Calculated properties

Formula  System  Functional  Remark  Result
glassy La2Si2O7  one H2O molecule, at one cell's bottleneck, in a ring of 3 La, 1 Si and 4 O atoms, centred 1.66 Å from the nearest atom of the undisturbed glass, closest contact H to O 1.40 Å  PBE0-D3(BJ) on r2SCAN+rVV10 geometries  not checked against measurements; a learned potential made the glass; bonds of the glass change; for the intact gas, which may also react with the glass  barrier to permeation (highest point of the easiest path through the glass, relative to the free gas) 0.79 eV
glassy Ta3N5  one He atom, at one cell's bottleneck, in a ring of 5 Ta and 5 N atoms, centred 1.91 Å from the nearest atom of the undisturbed glass, closest contact He to Ta 2.10 Å  r2SCAN on r2SCAN+rVV10 geometries  not checked against measurements; a learned potential made the glass; bonds of the glass change  barrier to permeation (highest point of the easiest path through the glass, relative to the free gas) 1.64 eV; barrier to diffusion (highest point of the easiest path through the glass, relative to the lowest site) 1.58 eV